Computed values

Within DFT-r2SCAN, YZnGe2 in I4/mmm is found to have a resistivity times mean free path along worst axis of 24.5 ×10⁻¹⁶ Ω m².